First-principles data

Within r2SCAN+rVV10, monolayer Al2O3 in the α-In2Se3 structure (uniform polarization reversal at fixed lattice, starting with the fourfold metal below and sixfold above, s is the path length over all atoms) (remark: not checked against measurements) is found to have a height of the central anion above the average metal height at s = 0.26 Å of 0.20 Å, a height of the central anion above the average metal height at s = 0.55 Å of 0.18 Å, a height of the central anion above the average metal height at s = 0.83 Å of 0.15 Å, a height of the central anion above the average metal height at s = 1.04 Å of 0.11 Å, a height of the central anion above the average metal height at s = 1.38 Å of 0.05 Å and a height of the central anion above the average metal height at s = 1.66 Å of 0.01 Å.